CuLa<sub>3</sub>S<sub>7</sub>Si [#173], Bi substituting for S (site 2 of 3), 1 in 14 by HSE06 hybrid DFT (remark: doubtful: it includes the strain energy of another functional's geometry) -> substitution energy 4.32 eV